DFT results

According to TM, monoclinic Y₂SrF₈ in C2 (remark: doubtful) has a mh* (harmonic average over directions) of 2.714 mₑ.
According to r2SCAN, Nb_Zn in Al₂ZnO₄ spinel (1 out of 8) has a substitutional energy of 3.91 eV.
According to LDA, Au_Ge in ZnGeO₃ ilmenite (1 out of 8) has a total magnetic moment per cell of 1 μB and a max. atomic spin moment ms of 0.353 μB.
According to PBEsol, the (311) surface of W in Pm-3n (5.1 Å film) has a specific surface energy of 3.85 J/m². Experiment gives W (Im-3m) a mean surface energy of 2.9 J/m² (crystal-vapour).
At the PBEsol level, tetragonal MnW₃V₄ (110) in P4/mmm (6.4 Å thick film) shows a mean density of states in a window of roughly ±0.2 eV centred on EF of 1.167 states/eV per atom.
At the PBEsol level, monoclinic Mg₆S₅Se (010) in C2/m (5.5 Å thick film) shows a calculated minimum direct band gap of 0.607 eV.
At the PBEsol level, the (100) surface of CoNi3 in Imm2 (6.1 Å film) shows a mean density of states in a window of roughly ±0.2 eV centred on EF of 1.431 states/eV per atom, a spin polarization P close to the Fermi level of -76.55 % and a max. atomic spin moment ms of 1.978 μB.
According to r2SCAN, Nb substituting for Ti (12-fold site) in Ti4Ga2AlGe5 in C2 (1 in 16) has a mean density of states in a window of roughly ±0.4 eV centred on EF of 0.412 states/eV per atom.
At the MS0 level, Va_Y⁰ (site 2 of 3) in tetragonal Au₄RhY₅ in P4/mmm (supercell of 40 atoms) shows a mean density of states in a window of roughly ±0.4 eV centred on EF of 0.602 states/eV per atom.
At the r2SCAN level, Sb_S in monoclinic MoK₂O₂S₂ in C2/c (1 out of 8) shows a lattice parameter along the a axis of 11.37 Å, a unit cell dimension b of 7.009 Å, a c of 9.740 Å, a mean distance between the dopant and the closest atom of 2.623 Å and a change in cell volume per atom of 2.511 %.
At the r2SCAN level, a sheet of HfTaSe2Te2 in Cm (1 layer) (remark: doubtful) shows a workfunction of 4.50 eV.
At the PET-MAD-S 1.6 (machine-learned potential) level, tetragonal Ag₃LiK₄Se₄ in I4̄2m shows a bulk modulus K of 28 GPa.
At the PBEsol level, orthorhombic Rh₅Ge₂Si (100) in Pbam (10.7 Å thick film) shows a specific surface energy of 1.87 J/m².
According to PBEsol, tetragonal Zn₂AuCu₅Y₈ in I4/mmm has an atomic volume of 20.8 Å³ per atom.
At the PBEsol level, orthorhombic Sn₃Cu₄AuLa₂ in C222 shows a mean density of states in a window of roughly ±0.4 eV centred on EF of 0.455 states/eV per atom.
According to PET-OMat-S (machine-learned potential), trigonal TaHfSi₂C₄ in P3m1 has a bulk modulus K of 179 GPa.
According to SevenNet-0 (machine-learned potential), orthorhombic TaZr₃N₂ in Cmcm has an enthalpy of formation of -1.14 eV per atom.
According to BEEF-vdW, rhombohedral NbHf₂TiC₄ (112̄0) in R3m (8.0 Å thick film) has a mean density of states in a window of roughly ±0.2 eV centred on EF of 0.325 states/eV per atom.
At the HSE06 level, a slab model of the (0001) surface of Au₃Sb₂ (thickness ≈ 8 Å, Ni substituted for the outermost Au) shows a workfunction of 4.37 eV.
According to PBEsol+D3, Ag_Cu in tetragonal AlCuAu₂Te₄ in I4̄2m (1 out of 4) has a mean density of states in a window of roughly ±0.4 eV centred on EF of 0.512 states/eV per atom.
According to AM05, MgTl2SiTe2Se2 in C2 has an enthalpy of formation of -0.52 eV per atom.
According to PBEsol+DMFT, MgVCo2 in P4/mmm has a highest long-lived on-site d-electron moment in the paramagnetic (PM) phase of 0.399 μB, a largest instantaneous d-electron local moment of 1.861 μB and a quasiparticle mass enhancement factor m*/mb of 1.695.
At the r2SCAN+SOC level, the (100) surface of RuSn2 in I4/mcm (15.9 Å film) shows a mean density of states in a window of roughly ±0.2 eV centred on EF of 0.682 states/eV per atom.
At the PBEsol level, monoclinic IrK₂Cl₂Br₄ (001) in C2/m (17.5 Å thick film) shows a mean density of states in a window of roughly ±0.2 eV centred on EF of 0.730 states/eV per atom, a spin polarization P close to the Fermi level of -53.73 % and a max. atomic spin moment ms of 0.515 μB.